HSE06-D3(BJ)//r²SCAN+rVV10 predicts that the reaction SiH4(g) → SiH3* + H* (dissociative adsorption) at facing atoms of two dimer rows (bare Si and bare Si) on bare Si(001)-2×1 surface (2.36 nm² surface cell) (remark: r2SCAN+rVV10 missed its lab check on barriers; a state with two lone dangling bonds may have a lower, spin-polarized form) has a transition-state energy relative to the adsorbed state of 0.01 eV, a transition-state energy relative to the separated reactants of -0.55 eV, an activation energy for the back reaction of 1.51 eV and an Ea,overall (largest energy increase from any state to a later one) of 0.01 eV.
RPBE//r²SCAN+rVV10 gives the etch step (*N)2(*NH)Ge(NH2) + HF(g) + H2O(g) → (*N)2(*NH)GeF + H2O(g) + NH3(g) (HF replacing NH2, with H2O as the proton's relay; Ge in place of the reacting Si atom) on β-Si3N4(0001) with 6.0 NH2 and 6.0 NH per nm² (1.50 nm² cell) (remark: r2SCAN+rVV10 missed its lab check on barriers) an intrinsic activation barrier (referenced to the adsorbed reactants) of 0.99 eV, a transition-state energy relative to the separated reactants of 0.29 eV, an E(TS) − E(adsorbed products) of 1.21 eV and an overall Ea (max. rise from any state to a later one, incl. desorption) of 0.99 eV.